Simulation summary

According to ωB97X-D3(BJ), gaseous RhCp(NMe3)⁺ (doublet, cation of: (cyclopentadienyl)(trimethylamine)rhodium) has a shortest Rh-C distance (center to ligand) of 2.137 Å, a longest Rh-C distance (center to ligand) of 2.239 Å, a Rh-N distance of 2.103 Å and a Cp-Rh-N angle of 139 degrees.
According to ωB97X-D3(BJ), gaseous Rh(CO)3 (name: tricarbonylrhodium) has a shortest Rh-C distance (center to ligand) of 1.888 Å, a longest Rh-C distance (center to ligand) of 1.954 Å, a smallest C-Rh-C angle of 98 degrees and a largest C-Rh-C angle of 165 degrees.
According to ωB97X-D3(BJ), gaseous RhCp(CO)(OH2) (name: aqua(carbonyl)(cyclopentadienyl)rhodium) has a shortest Rh-C distance (center to ligand) of 1.829 Å, a longest Rh-C distance (center to ligand) of 2.310 Å, a Rh-O distance (center to ligand) of 2.216 Å, a C-Rh-Cp angle of 136 degrees, a C-Rh-O angle of 94 degrees and a Cp-Rh-O angle of 130 degrees.
At the ωB97X-D3(BJ) level, gaseous RhCp(N2)⁻ (doublet, anion of: (cyclopentadienyl)(dinitrogen)rhodium) shows a shortest Rh-C distance (center to ligand) of 2.286 Å, a longest Rh-C distance (center to ligand) of 2.411 Å, a Rh-N distance (center to ligand) of 1.869 Å and a Cp-Rh-N angle of 152 degrees.